HSE06 predicts that C$_{12}$H$_7$CuN$_6$O$_2$ (#4) has a calculated lowest direct bandgap of 2.47 eV and a calculated electronic band gap E$_g$ with SOC included of 2.32 eV.
HSE06 predicts that BaPtOsO$_6$ (#149) has a calculated lowest direct bandgap of 0.90 eV.
HSE06 predicts that AgFeV$_2$O$_7$ (#2) has a calculated lowest direct bandgap of 2.71 eV.
HSE06 gives Fe7O2F14 (P-1) a calculated lowest direct bandgap of 1.45 eV.
HSE06 predicts that CaMn$_2$O(PO$_4$)$_2$ (#62) has a calculated lowest direct bandgap of 2.35 eV.
r²SCAN predicts that Na$_3$In$_3$TeS$_8$ (#166) has a calculated lowest direct bandgap of 1.94 eV and a calculated electronic band gap E$_g$ with SOC included of 1.49 eV.
HSE06 gives NaSr2OsO6 (P21/c) a calculated lowest direct bandgap of 1.20 eV.
HSE06 gives Y$_2$WO$_4$(TeO$_3$)$_2$ (#15) a calculated lowest direct bandgap of 4.58 eV, a calculated electronic band gap E$_g$ with SOC included of 4.52 eV and a calculated SOC-corrected minimum direct gap of 4.55 eV.
HSE06 gives SrAl$_{12}$O$_{19}$ (strontium hexaluminate) (#186) a calculated lowest direct bandgap of 6.54 eV and a calculated electronic band gap E$_g$ with SOC included of 6.54 eV. Experimentally, SrAl12O19 (magnetoplumbite, P63/mmc) has a band gap of 7.6 eV (approximate).
HSE06 gives KNb$_3$O$_6$(SeO$_3$)$_2$ (#57) a calculated lowest direct bandgap of 3.91 eV and a calculated electronic band gap E$_g$ with SOC included of 3.82 eV.
HSE06 predicts that GaV2O5 (P-1) has a calculated lowest direct bandgap of 1.05 eV.
HSE06 gives SnCl4·2H2O (Pbcn) a calculated lowest direct bandgap of 4.28 eV, a calculated electronic band gap E$_g$ with SOC included of 4.28 eV and a calculated SOC-corrected minimum direct gap of 4.28 eV.
r2SCAN+rVV10 predicts that Ba$_2$CdO$_2$I$_2$ (#12) has a calculated lowest direct bandgap of 3.92 eV and a calculated electronic band gap E$_g$ with SOC included of 3.72 eV.
r2SCAN+rVV10 gives rhombohedral FrCrTe2 (R3m, No. 160) a calculated lowest direct bandgap of 1.26 eV and a calculated electronic band gap E$_g$ with SOC included of 0.51 eV.
HSE06 gives SnV$_3$Cl$_8$ (#166) a calculated lowest direct bandgap of 3.38 eV and a calculated electronic band gap E$_g$ with SOC included of 3.32 eV.
HSE06 predicts that C9H9ClN4O (P-1) has a calculated lowest direct bandgap of 4.47 eV and a calculated electronic band gap E$_g$ with SOC included of 4.45 eV.